DFT results

Within rev-vdW-DF2, monoclinic Ge4S2TeSe in Cm is found to have a density of 4.949 g/cm³, a mean distance to the nearest neighbour of 2.507 Å, a lattice constant a of 8.909 Å, a lattice constant b of 7.733 Å, a lattice constant c of 11.80 Å and a β of the conventional cell of 112.1 °.

Within DFT-r2SCAN, In5GaAs2P4 in P1 is found to have a density of 4.957 g/cm³, a mean distance to the nearest neighbour of 2.495 Å, a lattice constant a of 7.210 Å, a lattice constant b of 7.221 Å, a lattice constant c of 7.224 Å and a mean distance from Ga to its 4 nearest neighbours of 2.417 Å.

Within DFT-PBE, cubic SrCaSn2O6 in Fm-3m is found to have a density of 5.598 g/cm³, a mean distance to the nearest neighbour of 2.214 Å, a lattice constant a of 8.179 Å, a mean distance from Ca to its 12 nearest neighbours of 2.892 Å and a mean distance from Sr to its 12 nearest neighbours of 2.892 Å.

tetragonal MgSn2ZnO4 in P4/mmm was studied in DFT-PBEsol, where its density equals 6.120 g/cm³, its mean distance to the nearest neighbour equals 2.337 Å, its lattice constant a equals 4.765 Å, its lattice constant c equals 4.673 Å, its mean distance from Mg to its 6 nearest neighbours equals 2.367 Å and its mean distance from Sn to its 6 nearest neighbours equals 2.367 Å.

Within DFT-PBEsol, tetragonal Cs2Pb2BrCl5 in I4/mmm is found to have a density of 4.313 g/cm³, a mean distance to the nearest neighbour of 3.049 Å, a lattice constant a of 7.926 Å, a lattice constant c of 11.49 Å, a mean distance from Br to its 2 nearest neighbours of 2.936 Å and a mean distance from Cl to its 2 nearest neighbours of 2.804 Å.

Within r2SCAN+D3(BJ), monoclinic NbW3Se3S5 in Pm is found to have a density of 7.410 g/cm³, a mean distance to the nearest neighbour of 2.453 Å, a lattice constant a of 5.866 Å, a lattice constant b of 3.265 Å, a lattice constant c of 12.25 Å and a β of the conventional cell of 95.98 °.

Within DFT-PBEsol, La2LuAlO6 in C2/m is found to have a density of 7.593 g/cm³, a mean distance to the nearest neighbour of 2.034 Å, a lattice constant a of 9.666 Å, a lattice constant b of 5.588 Å, a lattice constant c of 5.654 Å and a β of the conventional cell of 124.4 °.

Si2GeO6 in C222 was studied in DFT-r2SCAN, where its density equals 2.856 g/cm³, its mean distance to the nearest neighbour equals 1.623 Å, its lattice constant a equals 5.119 Å, its lattice constant b equals 9.024 Å, its lattice constant c equals 5.658 Å and its mean distance from Si to its 4 nearest neighbours equals 1.610 Å.

ferroelectric LiNbO3 in R3c was studied in DFT-PBE, where its density equals 4.518 g/cm³, its mean distance to the nearest neighbour equals 1.924 Å, its lattice constant a equals 5.186 Å, its lattice constant c equals 14.00 Å and its mean distance from Nb to its 6 nearest neighbours equals 2.020 Å. In experiments on it, the density is 4700 kg/m³ (single crystal, trigonal 3m) and a = 5.15, c = 13.864 Å (single crystal, 298 K, congruent composition).

Pd3Ni3Ge2Si in Pm was studied in DFT-PBEsol, where its density equals 9.430 g/cm³, its mean distance to the nearest neighbour equals 2.366 Å, its lattice constant a equals 6.268 Å, its lattice constant b equals 3.408 Å, its lattice constant c equals 6.309 Å and its β of the conventional cell equals 119.1 °.

rhombohedral AlGaO3 in R32 was studied in DFT-PBEsol, where its density equals 5.246 g/cm³, its mean distance to the nearest neighbour equals 1.898 Å, its lattice constant a equals 4.896 Å, its lattice constant c equals 13.24 Å and its mean distance from Al to its 6 nearest neighbours equals 1.929 Å.

Within DFT-PBE, cubic KTlF3 in Fm-3m is found to have a density of 4.565 g/cm³, a mean distance to the nearest neighbour of 2.475 Å, a lattice constant a of 9.562 Å and a mean distance from K to its 12 nearest neighbours of 3.386 Å.

orthorhombic Fe8Co4NiPd3 in Pmm2 was studied in DFT-PBEsol, where its density equals 9.392 g/cm³, its mean distance to the nearest neighbour equals 2.475 Å, its lattice constant a equals 3.559 Å, its lattice constant b equals 5.137 Å, its lattice constant c equals 10.26 Å and its mean distance from Ni to its 12 nearest neighbours equals 2.559 Å.

Within DFT-PBE, monoclinic Al4Ga2PAs2Sb3 in Pm is found to have a density of 4.187 g/cm³, a mean distance to the nearest neighbour of 2.511 Å, a lattice constant a of 5.919 Å, a lattice constant b of 4.207 Å, a lattice constant c of 12.64 Å and a β of the conventional cell of 90.03 °.

monoclinic In2Sc3N5 in C2/m was studied in DFT-PBEsol, where its density equals 6.134 g/cm³, its mean distance to the nearest neighbour equals 2.235 Å, its lattice constant a equals 10.65 Å, its lattice constant b equals 3.222 Å, its lattice constant c equals 7.834 Å and its β of the conventional cell equals 119.0 °.

monoclinic HfTi3AuZn in Cm was studied in DFT-PBEsol, where its density equals 9.538 g/cm³, its mean distance to the nearest neighbour equals 2.764 Å, its lattice constant a equals 11.23 Å, its lattice constant b equals 3.063 Å, its lattice constant c equals 6.141 Å and its β of the conventional cell equals 105.5 °.